compound & space group & functional & remark & result \\
\hline
FeRe7 & #225 & PBEsol & - & elastic constant C44 229.1 GPa; maximum site-projected spin moment 1.059 Bohr magnetons; polycrystalline Poisson's ratio ν (Hill average) 0.288; polycrystalline longitudinal sound velocity 5.556 km/s; polycrystalline shear wave velocity 3.032 km/s; Debye temperature ΘD from the average sound velocity 416.6 K \\
SnSc2N3 & #164 & PET-OMAD-S (machine-learned potential) & - & elastic constant C44 112.7 GPa; polycrystalline Poisson's ratio ν (Hill average) 0.224; polycrystalline longitudinal sound velocity 7.556 km/s; polycrystalline shear wave velocity 4.506 km/s; Debye temperature ΘD from the average sound velocity 656.0 K \\
Cr5Si & #164 & MACE-MPA-0 (machine-learned potential) & - & elastic constant C44 94.10 GPa; polycrystalline Poisson's ratio ν (Hill average) 0.310; polycrystalline longitudinal sound velocity 6.899 km/s; polycrystalline shear wave velocity 3.620 km/s; Debye temperature ΘD from the average sound velocity 534.2 K \\
ordered Cs0.5Li0.5In2Bi & #156 & MACE-MPA-0 (machine-learned potential) & - & elastic constant C44 4.69 GPa; polycrystalline Poisson's ratio ν (Hill average) 0.392; polycrystalline longitudinal sound velocity 1.814 km/s; polycrystalline shear wave velocity 0.764 km/s; Debye temperature ΘD from the average sound velocity 78.97 K \\
CoRh4Si2 & #166 & MACE-MPA-0 (machine-learned potential) & - & elastic constant C44 95.46 GPa; polycrystalline Poisson's ratio ν (Hill average) 0.342; polycrystalline longitudinal sound velocity 5.997 km/s; polycrystalline shear wave velocity 2.941 km/s; Debye temperature ΘD from the average sound velocity 411.4 K \\
CrNi3S4 & P-43m & PBEsol & - & elastic constant C44 1.45 GPa; maximum site-projected spin moment 0.122 Bohr magnetons; polycrystalline Poisson's ratio ν (Hill average) 0.422; polycrystalline longitudinal sound velocity 4.213 km/s; polycrystalline shear wave velocity 1.545 km/s; Debye temperature ΘD from the average sound velocity 203.8 K \\
YbSbO4 & I41/amd & PET-OMat-S (machine-learned potential) & - & elastic constant C44 51.40 GPa; polycrystalline Poisson's ratio ν (Hill average) 0.342; polycrystalline longitudinal sound velocity 5.307 km/s; polycrystalline shear wave velocity 2.603 km/s; Debye temperature ΘD from the average sound velocity 357.1 K \\
RuSc2Mg & #123 & MACE-MPA-0 (machine-learned potential) & - & elastic constant C44 49.69 GPa; polycrystalline Poisson's ratio ν (Hill average) 0.268; polycrystalline longitudinal sound velocity 5.095 km/s; polycrystalline shear wave velocity 2.868 km/s; Debye temperature ΘD from the average sound velocity 349.9 K \\
Sn2Ru & #225 & vdW-DF-C09 & - & elastic constant C44 24.32 GPa; polycrystalline Poisson's ratio ν (Hill average) 0.390; polycrystalline longitudinal sound velocity 4.136 km/s; polycrystalline shear wave velocity 1.758 km/s; Debye temperature ΘD from the average sound velocity 212.4 K \\
Sn2Cu2YBa & #164 & PET-MAD-S 1.6 (machine-learned potential) & - & elastic constant C44 30.87 GPa; polycrystalline Poisson's ratio ν (Hill average) 0.255; polycrystalline longitudinal sound velocity 3.870 km/s; polycrystalline shear wave velocity 2.220 km/s; Debye temperature ΘD from the average sound velocity 249.4 K \\
HfLu2SrO6 & #148 & MACE-MPA-0+D3(BJ) (machine-learned potential) & - & elastic constant C44 53.78 GPa; polycrystalline Poisson's ratio ν (Hill average) 0.282; polycrystalline longitudinal sound velocity 5.159 km/s; polycrystalline shear wave velocity 2.842 km/s; Debye temperature ΘD from the average sound velocity 383.8 K \\
Ga3Ni12Ru & #123 & MACE-MPA-0 (machine-learned potential) & - & elastic constant C44 114.6 GPa; polycrystalline Poisson's ratio ν (Hill average) 0.304; polycrystalline longitudinal sound velocity 5.684 km/s; polycrystalline shear wave velocity 3.014 km/s; Debye temperature ΘD from the average sound velocity 443.9 K \\
FeSc3O6 & #148 & r2SCAN & not the ground state & elastic constant C44 81.21 GPa; maximum site-projected spin moment 4.081 Bohr magnetons; polycrystalline Poisson's ratio ν (Hill average) 0.308; polycrystalline longitudinal sound velocity 8.464 km/s; polycrystalline shear wave velocity 4.462 km/s; Debye temperature ΘD from the average sound velocity 657.9 K \\
La2Ru2GaSi & P4mm & PET-OMat-S (machine-learned potential) & - & elastic constant C44 14.44 GPa; polycrystalline Poisson's ratio ν (Hill average) 0.281; polycrystalline longitudinal sound velocity 3.649 km/s; polycrystalline shear wave velocity 2.014 km/s; Debye temperature ΘD from the average sound velocity 237.1 K \\
Al4TlRh5 & #123 & PET-OMat-S (machine-learned potential) & - & elastic constant C44 38.72 GPa; polycrystalline Poisson's ratio ν (Hill average) 0.332; polycrystalline longitudinal sound velocity 5.128 km/s; polycrystalline shear wave velocity 2.571 km/s; Debye temperature ΘD from the average sound velocity 352.1 K \\
YOCl & R-3m & PET-OMAD-S+D3(BJ) (machine-learned potential) & - & elastic constant C44 13.82 GPa; polycrystalline Poisson's ratio ν (Hill average) 0.288 \\